DFT results

DFT (r2SCAN) gives In3Pt2 (#12) a volume of 20.1 Å^3/atom.